Computed values

Task: estimate the r2SCAN result for K2MgGeO4 (Pca21).
Answer: magnetization M 0.00 Bohr magnetons per atom

Task: estimate the r²SCAN+rVV10 result for tetragonal Bi$_5$Nd$_{10}$O$_{11}$ (No. 87) (remark: 4f moments left out; the magnetic order is undecided).
Answer: magnetization M 0.03 Bohr magnetons per atom

Q: What does r2SCAN give for rhombohedral HfAlLaSrO$_6$ (No. 146)?
A: The magnetization M is 0.00 Bohr magnetons per atom.

Q: What does r²SCAN+rVV10 give for SbNOF6 (R3)?
A: The magnetization M is 0.00 Bohr magnetons per atom.

Q: What does r²SCAN+rVV10 give for monoclinic Ni$_6$Sm$_3$Sb$_5$ (No. 11) (remark: 4f moments left out)?
A: The magnetization M is 0.00 Bohr magnetons per atom.

Q: What does r2SCAN give for Ca2Sn3O8 (R-3m)?
A: The magnetization M is 0.00 Bohr magnetons per atom.

Q: What does r²SCAN+U give for scheelite-type lead tungstate (No. 88)?
A: The magnetization M is 0.00 Bohr magnetons per atom.

Q: What does r2SCAN give for GeCl3 (R-3c)?
A: The magnetization M is 0.00 Bohr magnetons per atom.

Q: What does r2SCAN give for Cs2NaP3O9 (R3)?
A: The magnetization M is 0.00 Bohr magnetons per atom.

Q: What does r²SCAN+U give for rhombohedral Ni$_3$Zn$_2$O$_8$ (No. 166)?
A: The magnetization M is 0.00 Bohr magnetons per atom.

Q: What does r2SCAN give for alpha-cristobalite germanium dioxide (No. 92)?
A: The magnetization M is 0.00 Bohr magnetons per atom.

Task: estimate the r2SCAN result for orthorhombic Nd$_3$CaTe$_4$ (No. 65) (remark: 4f moments left out).
Answer: magnetization M 0.00 Bohr magnetons per atom

Task: estimate the HSE06 result for monoclinic Os$_2$GeP$_2$S (No. 6).
Answer: magnetization M 0.00 Bohr magnetons per atom

Task: estimate the r²SCAN+rVV10 result for rhombohedral zirconium diselenide (No. 166).
Answer: magnetization M 0.00 Bohr magnetons per atom

Q: What does HSE06 give for Dy3YO6 (Ia-3) (remark: 4f moments left out)?
A: The magnetization M is 0.00 Bohr magnetons per atom.

Task: estimate the r2SCAN result for hexagonal gallium phosphide (No. 186).
Answer: magnetization M 0.00 Bohr magnetons per atom

Q: What does HSEsol give for BeTe (F-43m)?
A: The magnetization M is 0.00 Bohr magnetons per atom.

Task: estimate the r2SCAN result for tetragonal AlIn$_7$O$_{12}$ (No. 137).
Answer: magnetization M 0.00 Bohr magnetons per atom

Q: What does r2SCAN give for orthorhombic RuFeSi$_4$ (No. 64)?
A: The magnetization M is 0.00 Bohr magnetons per atom.

Task: estimate the r2SCAN result for PbSnO3 (P63mc).
Answer: magnetization M 0.00 Bohr magnetons per atom

Q: What does r2SCAN give for tetragonal bismuth oxytelluride (No. 139)?
A: The magnetization M is 0.00 Bohr magnetons per atom.

Q: What does HSE06 give for rhombohedral ZnYPO (No. 166)?
A: The magnetization M is 0.00 Bohr magnetons per atom.

Q: What does r2SCAN give for tetragonal PdGe$_2$O$_6$ (No. 136)?
A: The magnetization M is 0.00 Bohr magnetons per atom.

Q: What does r²SCANh give for orthorhombic ScCuS$_2$ (No. 62)?
A: The magnetization M is 0.00 Bohr magnetons per atom.